We ran LAK with a full core hole on r2SCAN geometries on an O atom (neighbours In at 2.12 Å (which has 5 O), In at 2.14 Å (5 O), In at 2.20 Å (5 O), Zn at 2.32 Å (5 O)) in amorphous indium gallium zinc oxide with an atomic ratio of In:Ga:Zn = 10:1:1 (sample 1, generated by quenching, no defect introduced, smeared by 1 eV, energy axis anchored to the peak position measured for ZnO) (remark: such values missed their lab check; a learned potential made the glass) and found that its O K-edge XANES onset energy at σ = 0.25 Mb is 531.52 eV, its centre of gravity of the oxygen K-edge X-ray absorption spectrum over 528–548 eV is 538.01 eV, its E_peak (O K-edge XAS, peak 1 of 2) is 533.4 eV and its energy of the 2nd of 2 maxima in the oxygen K-edge X-ray absorption spectrum is 536.9 eV.
We ran r2SCAN with half a core hole on an O atom (neighbours Ga at 1.85 Å (which has 4 O), Zn at 1.97 Å (4 O), In at 2.11 Å (5 O), Zn at 2.46 Å (3 O); 3.19 Å from the defect) at an O vacancy (charge 0; the missing O was bonded to 2 In and 2 Zn; nearest metals Zn at 1.7 Å, Zn at 1.8 Å, In at 2.4 Å, In at 2.7 Å and Zn at 2.7 Å) in amorphous indium gallium zinc oxide with an atomic ratio of In:Ga:Zn = 5:1:3 (broadening of 1 eV, energy axis shifted so the ZnO peak matches experiment) (remark: such values missed their lab check; a learned potential made the glass) and found that its O K-edge XANES onset energy at σ = 0.25 Mb is 531.61 eV, its centre of gravity of the oxygen K-edge X-ray absorption spectrum over 528–548 eV is 538.61 eV and its energy of the sole O K-edge XANES peak is 535.1 eV.
When an O atom (neighbours Ga at 1.83 Å (which has 4 O), Ga at 1.92 Å (4 O), In at 2.28 Å (4 O); 2.8 Å from the defect) at an O vacancy (charge 0; the missing O was bonded to 2 In and 2 Ga; nearest metals In at 1.6 Å, Ga at 2.0 Å, Ga at 2.4 Å, In at 2.6 Å and Zn at 2.9 Å) in amorphous InGaZnO4 (1 eV broadening, energy scale calibrated to ZnO's measured peak) is calculated with r2SCAN with a full core hole (remark: such values missed their lab check; a learned potential made the glass), the O K-edge XANES onset energy at σ = 0.25 Mb is 531.23 eV, the centre of gravity of the oxygen K-edge X-ray absorption spectrum over 528–548 eV is 538.60 eV, the E_peak (O K-edge XAS, peak 1 of 3) is 533.4 eV, the energy of the 2nd of 3 maxima in the oxygen K-edge X-ray absorption spectrum is 536.9 eV and the energy position of peak 3 of 3 in the O K-edge absorption spectrum is 540.9 eV.
We ran r2SCAN with half a core hole on an O atom (neighbours Ga at 1.79 Å (which has 4 O), Zn at 2.03 Å (4 O), In at 2.06 Å (5 O); 2.32 Å from the defect) at an O vacancy (charge +2; the missing O was bonded to 2 In, 1 Ga and 1 Zn; nearest metals Ga at 2.1 Å, In at 2.4 Å, In at 2.5 Å, Zn at 2.7 Å and In at 3.0 Å) in amorphous indium gallium zinc oxide with an atomic ratio of In:Ga:Zn = 4:2:3 (broadening of 1 eV, energy axis shifted so the ZnO peak matches experiment) (remark: such values missed their lab check; a learned potential made the glass) and found that its O K-edge XANES onset energy at σ = 0.25 Mb is 531.85 eV, its centre of gravity of the oxygen K-edge X-ray absorption spectrum over 528–548 eV is 538.75 eV, its E_peak (O K-edge XAS, peak 1 of 2) is 535.3 eV and its energy of the 2nd of 2 maxima in the oxygen K-edge X-ray absorption spectrum is 543.3 eV.
We ran r2SCAN with half a core hole on an O atom (neighbours In at 2.09 Å (which has 4 O), In at 2.15 Å (5 O), In at 2.21 Å (5 O), In at 2.44 Å (6 O); 1.77 Å from the defect) at an O vacancy (charge +2; the missing O was bonded to 4 In; nearest metals In at 1.7 Å, In at 2.1 Å, In at 2.3 Å, In at 2.5 Å and Zn at 3.2 Å) in amorphous indium gallium zinc oxide with an atomic ratio of In:Ga:Zn = 5:1:6 (broadening of 1 eV, energy axis shifted so the ZnO peak matches experiment) (remark: such values missed their lab check; a learned potential made the glass; includes a lasting rearrangement of the glass) and found that its O K-edge XANES onset energy at σ = 0.25 Mb is 530.98 eV, its centre of gravity of the oxygen K-edge X-ray absorption spectrum over 528–548 eV is 538.22 eV, its E_peak (O K-edge XAS, peak 1 of 4) is 532.8 eV, its energy of the 2nd of 4 maxima in the oxygen K-edge X-ray absorption spectrum is 537.3 eV, its energy position of peak 3 of 4 in the O K-edge absorption spectrum is 539.0 eV and its O K-edge XAS peak position (4th of 4 peaks) is 544.2 eV.
When the O atom (of those within 4 Å) whose 1s level changes most at an O vacancy (charge +2) in amorphous indium gallium zinc oxide with an atomic ratio of In:Ga:Zn = 1:1:4 is calculated with r2SCAN with half a core hole (remark: such values missed their lab check; a learned potential made the glass; some sites include a lasting rearrangement of the glass), the average oxygen K-edge X-ray absorption threshold of 16 sites, taken where the cross section reaches 0.25 Mb with 1 eV broadening and calibration against the measured peak of ZnO is 531.72 eV, the min E_onset of the O K edge (16 sites, σ_abs = 0.25 Mb, broadening 1 eV, aligned to exp. ZnO peak) is 530.83 eV, the maximum O K-edge absorption onset over 16 sites (cross-section threshold 0.25 Mb, 1 eV broadening, calibrated to the measured ZnO peak) is 533.08 eV, the site-to-site variation in the oxygen K-edge onset (1σ, 16 sites) is 0.58 eV, the mean O K-edge absorption onset over the 4 sites bonded to 1 In, 1 Ga and 1 Zn (cross-section threshold 0.25 Mb, 1 eV broadening, calibrated to the measured ZnO peak) is 531.56 eV and the photon energy at which the O K-edge absorption cross-section rises to 0.25 Mb (mean of the 3 sites where the absorber is bonded to 4 Zn, 1 eV broadening, calibrated on the experimental ZnO peak) is 531.79 eV.
When an O atom (of a hydroxyl; neighbours Ga at 1.87 Å (which has 4 O), In at 2.21 Å (6 O), Zn at 2.30 Å (5 O); H at 0.977 Å; 0.98 Å from the defect) at interstitial H (charge +1; as a hydroxyl; nearest metals Ga at 2.4 Å, Zn at 2.7 Å, In at 2.7 Å, Ga at 2.8 Å and In at 3.0 Å) in amorphous In-Ga-Zn oxide (In:Ga:Zn = 1:2:1) (1 eV broadening, energy scale calibrated to ZnO's measured peak) is calculated with r2SCAN with a full core hole (remark: such values missed their lab check; a learned potential made the glass), the O K-edge XANES onset energy at σ = 0.25 Mb is 534.27 eV, the centre of gravity of the oxygen K-edge X-ray absorption spectrum over 528–548 eV is 539.44 eV, the E_peak (O K-edge XAS, peak 1 of 2) is 537.2 eV and the energy of the 2nd of 2 maxima in the oxygen K-edge X-ray absorption spectrum is 541.5 eV.
We ran r2SCAN with a full core hole on the O atom (of those within 4 Å) whose 1s level changes most at an O vacancy (charge +2) in amorphous indium gallium zinc oxide with an atomic ratio of In:Ga:Zn = 3:1:1 (remark: such values missed their lab check; a learned potential made the glass; some sites aren't minima in HSE06; some sites include a lasting rearrangement of the glass) and found that its average oxygen K-edge X-ray absorption threshold of 16 sites, taken where the cross section reaches 0.25 Mb with 1 eV broadening and calibration against the measured peak of ZnO is 531.73 eV, its min E_onset of the O K edge (16 sites, σ_abs = 0.25 Mb, broadening 1 eV, aligned to exp. ZnO peak) is 530.88 eV, its maximum O K-edge absorption onset over 16 sites (cross-section threshold 0.25 Mb, 1 eV broadening, calibrated to the measured ZnO peak) is 532.68 eV, its site-to-site variation in the oxygen K-edge onset (1σ, 16 sites) is 0.52 eV, its onset energy of oxygen K-shell absorption (0.25 Mb crossing, 1 eV spectral broadening, calibrated with the measured ZnO peak, average of the 3 atoms with bonds to 2 In and 1 Ga) is 531.52 eV and its photon energy at which the O K-edge absorption cross-section rises to 0.25 Mb (mean of the 3 sites where the absorber is bonded to 3 In, 1 eV broadening, calibrated on the experimental ZnO peak) is 531.23 eV.
When an O atom (neighbours Ga at 1.86 Å (which has 4 O), In at 2.12 Å (5 O), In at 2.24 Å (6 O), In at 2.59 Å (6 O)) in amorphous In-Ga oxide (In:Ga = 1:1) (defect-free, quenched sample 2, 1 eV broadening, energy scale calibrated to ZnO's measured peak) is calculated with r2SCAN with half a core hole (remark: such values missed their lab check; a learned potential made the glass), the O K-edge XANES onset energy at σ = 0.25 Mb is 531.88 eV, the centre of gravity of the oxygen K-edge X-ray absorption spectrum over 528–548 eV is 538.69 eV, the E_peak (O K-edge XAS, peak 1 of 3) is 533.3 eV, the energy of the 2nd of 3 maxima in the oxygen K-edge X-ray absorption spectrum is 537.4 eV and the energy position of peak 3 of 3 in the O K-edge absorption spectrum is 545.8 eV.
When an O atom (neighbours Zn at 1.99 Å (which has 4 O), In at 2.14 Å (5 O), In at 2.30 Å (5 O), In at 2.39 Å (4 O); 2.97 Å from the defect) at an O vacancy (charge 0; the missing O was bonded to 3 In and 1 Zn; nearest metals Zn at 1.5 Å, In at 2.0 Å, In at 2.4 Å, In at 2.7 Å and In at 3.4 Å) in amorphous indium gallium zinc oxide with an atomic ratio of In:Ga:Zn = 3:1:2 (broadening of 1 eV, energy axis shifted so the ZnO peak matches experiment) is calculated with r2SCAN with a full core hole (remark: such values missed their lab check; a learned potential made the glass; includes a lasting rearrangement of the glass), the O K-edge XANES onset energy at σ = 0.25 Mb is 530.95 eV, the centre of gravity of the oxygen K-edge X-ray absorption spectrum over 528–548 eV is 538.12 eV, the E_peak (O K-edge XAS, peak 1 of 2) is 534.7 eV and the energy of the 2nd of 2 maxima in the oxygen K-edge X-ray absorption spectrum is 536.8 eV.
When an O atom (of a hydroxyl; neighbours Ga at 1.97 Å (which has 5 O), Zn at 2.10 Å (4 O), Zn at 2.21 Å (4 O); H at 0.971 Å; 0.97 Å from the defect) at interstitial H (charge +1; as a hydroxyl; nearest metals Ga at 2.3 Å, Zn at 2.4 Å, Zn at 2.5 Å, Zn at 2.6 Å and In at 3.1 Å) in amorphous indium gallium zinc oxide with an atomic ratio of In:Ga:Zn = 1:1:2 (broadening of 1 eV, energy axis shifted so the ZnO peak matches experiment) is calculated with LAK with a full core hole on r2SCAN geometries (remark: such values missed their lab check; a learned potential made the glass), the O K-edge XANES onset energy at σ = 0.25 Mb is 533.41 eV, the centre of gravity of the oxygen K-edge X-ray absorption spectrum over 528–548 eV is 539.13 eV, the E_peak (O K-edge XAS, peak 1 of 3) is 535.4 eV, the energy of the 2nd of 3 maxima in the oxygen K-edge X-ray absorption spectrum is 538.9 eV and the energy position of peak 3 of 3 in the O K-edge absorption spectrum is 542.4 eV.
When an O atom (neighbours Ga at 2.01 Å (which has 5 O), In at 2.07 Å (5 O), In at 2.08 Å (6 O), Zn at 2.18 Å (5 O)) in amorphous indium gallium zinc oxide with an atomic ratio of In:Ga:Zn = 2:1:1 (defect-free, quenched sample 2, rearranged to a lower-energy structure, broadened by 1 eV, energy axis aligned to the experimental ZnO peak) is calculated with LAK with a full core hole on r2SCAN geometries (remark: such values missed their lab check; a learned potential made the glass), the O K-edge XANES onset energy at σ = 0.25 Mb is 532.22 eV, the centre of gravity of the oxygen K-edge X-ray absorption spectrum over 528–548 eV is 538.60 eV, the E_peak (O K-edge XAS, peak 1 of 3) is 534.5 eV, the energy of the 2nd of 3 maxima in the oxygen K-edge X-ray absorption spectrum is 538.7 eV and the energy position of peak 3 of 3 in the O K-edge absorption spectrum is 541.8 eV.
We ran r2SCAN with half a core hole on an O atom (neighbours In at 2.14 Å (which has 5 O), In at 2.16 Å (5 O), In at 2.18 Å (6 O), In at 2.24 Å (5 O)) in a-In₂O₃ (sample 1, generated by quenching, no defect introduced, smeared by 1 eV, energy axis anchored to the peak position measured for ZnO) (remark: such values missed their lab check; a learned potential made the glass) and found that its O K-edge XANES onset energy at σ = 0.25 Mb is 531.63 eV, its centre of gravity of the oxygen K-edge X-ray absorption spectrum over 528–548 eV is 538.32 eV, its E_peak (O K-edge XAS, peak 1 of 4) is 533.7 eV, its energy of the 2nd of 4 maxima in the oxygen K-edge X-ray absorption spectrum is 536.6 eV, its energy position of peak 3 of 4 in the O K-edge absorption spectrum is 543.2 eV and its O K-edge XAS peak position (4th of 4 peaks) is 546.1 eV.
We ran r2SCAN with half a core hole on an O atom (neighbours Ga at 1.85 Å (which has 5 O), Ga at 1.92 Å (5 O), In at 2.19 Å (6 O)) in a-In-Ga-O (cation ratio In:Ga = 3:1) (sample 4, generated by quenching, no defect introduced, smeared by 1 eV, energy axis anchored to the peak position measured for ZnO) (remark: such values missed their lab check; a learned potential made the glass) and found that its O K-edge XANES onset energy at σ = 0.25 Mb is 532.37 eV, its centre of gravity of the oxygen K-edge X-ray absorption spectrum over 528–548 eV is 539.19 eV, its E_peak (O K-edge XAS, peak 1 of 3) is 535.1 eV, its energy of the 2nd of 3 maxima in the oxygen K-edge X-ray absorption spectrum is 538.5 eV and its energy position of peak 3 of 3 in the O K-edge absorption spectrum is 545.8 eV.
We ran r2SCAN with a full core hole on an O atom (neighbours Zn at 1.87 Å (which has 4 O), Zn at 1.96 Å (4 O), In at 2.03 Å (5 O)) in a-In-Zn-O (cation ratio In:Zn = 1:3) (sample 3, generated by quenching, no defect introduced, smeared by 1 eV, energy axis anchored to the peak position measured for ZnO) (remark: such values missed their lab check; a learned potential made the glass) and found that its O K-edge XANES onset energy at σ = 0.25 Mb is 530.99 eV, its centre of gravity of the oxygen K-edge X-ray absorption spectrum over 528–548 eV is 538.69 eV, its E_peak (O K-edge XAS, peak 1 of 3) is 533.2 eV, its energy of the 2nd of 3 maxima in the oxygen K-edge X-ray absorption spectrum is 536.9 eV and its energy position of peak 3 of 3 in the O K-edge absorption spectrum is 545.7 eV.
When an O atom (neighbours Zn at 1.96 Å (which has 4 O), In at 2.15 Å (5 O), In at 2.16 Å (6 O), In at 2.25 Å (6 O)) in amorphous indium gallium zinc oxide with an atomic ratio of In:Ga:Zn = 2:1:2 (sample 4, generated by quenching, no defect introduced, smeared by 1 eV, energy axis anchored to the peak position measured for ZnO) is calculated with LAK with a full core hole on r2SCAN geometries (remark: such values missed their lab check; a learned potential made the glass), the O K-edge XANES onset energy at σ = 0.25 Mb is 531.59 eV, the centre of gravity of the oxygen K-edge X-ray absorption spectrum over 528–548 eV is 538.35 eV, the E_peak (O K-edge XAS, peak 1 of 3) is 533.9 eV, the energy of the 2nd of 3 maxima in the oxygen K-edge X-ray absorption spectrum is 538.4 eV and the energy position of peak 3 of 3 in the O K-edge absorption spectrum is 544.7 eV.